Computed values

We ran r2SCAN on cubic La2Rh2O7 (space group Fd-3m) and found that its lanthanum electric field gradient (V_zz) is -20.0 ×10²¹ V/m², its La quadrupolar asymmetry parameter η_Q is 0.00, its magnitude of C_Q(La) is 99.5 MHz, its frequency of the uppermost La NQR line is 21.3 MHz, its rhodium electric field gradient (V_zz) is -7.08 ×10²¹ V/m² and its Rh quadrupolar asymmetry parameter η_Q is 0.00.